According to DFT (r2SCAN), CaB2C2 (I4/mcm) has a formation energy of -0.4 eV per atom.